DFT results

SevenNet-l3i5 (machine-learned potential) gives Co2PAs [Pmn2_1] a shear modulus (VRH average) of 56.95 GPa and an isotropic Young's modulus in the Voigt–Reuss–Hill (VRH) scheme of 152.6 GPa.
DFT-r2SCAN gives the (110) surface of Nb2Cr2CN [P4mm] (d_slab = 4.3 Å) (remark: doubtful) an E_vac − E_F of 3.94 eV.
MACE-MPA-0 (machine-learned potential) predicts that lead zinc cadmium telluride (Pb10ZnCdTe12) [C2/m] has a cell volume per atom of 33.8 Å3/atom.
Measurements on SiO2 (amorphous) find an electron affinity of 0.9 eV (298 K). AM05 predicts that the (100) surface of stishovite (SiO2) (d_slab = 6.3 Å) has an electron affinity χ of 4.17 eV.
AM05 predicts that the (111) surface of cuprite (Cu2O) (d_slab = 9.8 Å) has a surface formation energy of 0.95 J/m^2.
DFT-PBE predicts that In2Al3As4Sb [Cm] has a bulk elastic modulus of 55 GPa.
DFT-PBEsol predicts that the (001) surface of FeTi2S2Se2 [C2/m] (d_slab = 10.5 Å) (remark: doubtful) has a DOS(E_F) of 0.508 states/eV per atom.
PBE+D3(BJ) gives a 2D sheet of tungsten molybdenum telluride (WMoTe4) [Cm] (number of layers: 4) (remark: doubtful) an electron affinity χ of 3.93 eV.
Stillinger-Weber (force field) gives cadmium zinc sulfide (Cd3Zn2S5) [Cm] a cell volume per atom of 22.7 Å3/atom.
DFT-r2SCAN predicts that the (11-20) surface of PtCoO2 delafossite (d_slab = 7.0 Å) has an E_vac − E_F of 4.58 eV.
MACE-MPA-0 (machine-learned potential) predicts that CdSnSi2O7 [C2] has a shear modulus (VRH average) of 60.36 GPa, an isotropic Young's modulus in the Voigt–Reuss–Hill (VRH) scheme of 159.1 GPa, a highest Gamma-point phonon wavenumber of the calculated cell of 1027 cm⁻¹, a VRH Poisson's ratio of 0.318, a v_L (polycrystal) of 6.816 km s⁻¹ and an isotropic aggregate V_S of 3.519 km s⁻¹.
MEAM (force field) gives the (110) surface of B2 MgLi [Pm-3m] (d_slab = 4.8 Å) a surface formation energy of 0.52 J/m^2.
DFT-r2SCAN gives a substitutional arsenic impurity at the silicon site (AsSi) (site 1 of 5) in Co2Ni2Si7Ge [Fmm2] (site fraction 1/14) an electronic DOS in a window of about ±0.4 eV centered on the Fermi energy of 0.189 states/eV per atom.
DFT-PBE gives the (110) surface of NaIn intermetallic [Pm-3m] (d_slab = 13.4 Å) an E_vac − E_F of 2.95 eV.
As measured, bulk ZnS (2H, P63mc) has a band gap of 3.91 eV (2 K, gap at Gamma). HSE06@PBE gives the (11-20) surface of wurtzite ZnS (d_slab = 3.8 Å) a calculated band-gap energy of 4.23 eV.
MACE-MPA-0 (machine-learned potential) gives a neutral tellurium vacancy (VTe) in a sheet of Al4TeSeS2 (relative to the pure elements, supercell of 32 atoms) a defect formation energy of 1.92 eV.